Simulation summary

* tetragonal Sr2MgMn2As2O2 in #139: r2SCAN maximum local moment m_max 3.90 Bohr magnetons, J_s 0.00 T, magnetic energy difference ΔE = E_other − E_FM (lowest-energy other order) -506 meV per magnetic atom